CoRhAl₂ (P4/mmm, #123)
functional: DFT-r2SCAN
interband ε2 (0.5 eV): 43
interband ε2 (0.75 eV): 26
interband ε2 (1 eV): 26
interband ε2 (1.25 eV): 23
interband ε2 (1.5 eV): 20
interband ε2 (2 eV): 16

Ti₅TaOs₄ (P4/mmm, #123)
functional: DFT-r2SCAN
permittivity at 633 nm (ε1): 23
permittivity at 633 nm (ε2): 25